Simulation summary

Q: What does PET-OMat-S (machine-learned potential) give for TaWN2 in P-6?
A: The V/N is 11 Å³ per atom.

Task: estimate the r2SCAN result for Va(Hf)[0] in a sheet of Hf₂S₆Sn (supercell of 27 atoms) (remark: doubtful).
Answer: electron affinity (EA) 5.2 eV

Task: estimate the PBE+D3 result for the (001) surface of AlGaS₃ in C2/m (20.3 Å thin film) (remark: doubtful: it includes the strain energy of another functional's geometry).
Answer: surface formation energy 0.8 J m-2

Q: What does PET-OMat-S (machine-learned potential) give for La(Th) in B₄ThW in Cmmm (1-in-4 replacement)?
A: The energy of substitution is 0.5 eV.

Q: What does PBEsol give for Sb(Sn) in Al₃SiSnY₂ in Cm (1-in-4 replacement)?
A: The unit cell dimension a is 10.39 Å, the b is 4.096 Å, the unit cell dimension c is 6.809 Å, the average bond length at the dopant site (9 nearest neighbors) is 2.950 Å and the volume change per atom is -0.027 %.

Task: estimate the LDA result for the (11-20) surface of Zr2AlC MAX phase in P63/mmc (6.5 Å film).
Answer: electronic density of states near the Fermi level (within about 0.2 eV) 0.688 states/eV per atom

Q: What does PBE0@PBE give for CdMgS₄Zn₂ in P3m1?
A: The calculated largest energy gap near the Fermi level is 3.440 eV and the calculated energy gap between occupied and unoccupied states is 3.440 eV.

Q: What does PBEsol give for the (100) surface of HfMo₂Si₄Ti in C2/m (12.5 Å thin film)?
A: The electronic density of states near the Fermi level (within about 0.2 eV) is 0.429 states/eV per atom.

Q: What does r2SCAN give for Va(N)[0] in wurtzite aluminium nitride (supercell of 48 atoms)?
A: The net spin magnetization integrated over the cell is 1 μ_B and the maximum site-projected spin moment is 0.049 μ_B.

Q: What does PBEsol give for the (001) surface of HfSe2 in P21/c (6.6 Å film) (remark: doubtful: it includes the strain energy of another functional's geometry)?
A: The surface formation energy is 0.4 J m-2.

Q: What does HSE06@PBE give for the (100) surface of GaAlP2 in P-4m2 (9.7 Å film)?
A: The electron affinity (EA) is 4.2 eV.

Q: What does PBE give for the (112̄0) surface of MgO₂Zn in P3m1 (6.6 Å thin film)?
A: The surface formation energy is 1.1 J m-2.

Task: estimate the LDA result for Al(Ge) (site 1 of 8) in Ge₄Si in Cm (1-in-24 replacement) (remark: doubtful).
Answer: energy of substitution 0.4 eV

Q: What does PBEsol give for a two-dimensional structure of TaTe₄W in Cm (thickness of 2 layers)?
A: The workfunction is 4.9 eV.

Task: estimate the optB88-vdW result for the (100) surface of Ga₂Ta₃ in P4/mbm (3.4 Å thin film) (remark: doubtful: it includes the strain energy of another functional's geometry).
Answer: surface formation energy 2.6 J m-2

Task: estimate the PBE+D3(BJ) result for a (010) slab of Al₂InP₃ (~12 Å slab cut parallel to the {110} planes of the cubic parent structure).
Answer: electron affinity (EA) 4.4 eV